Calculated properties

DFT-r2SCAN gives MoVSc₂C₄ (R3̄m) a calculated density of 5.45 g/cm³, a cohesive energy of the solid of 6.64 eV per atom and a N(EF) of 0.283 per eV per atom.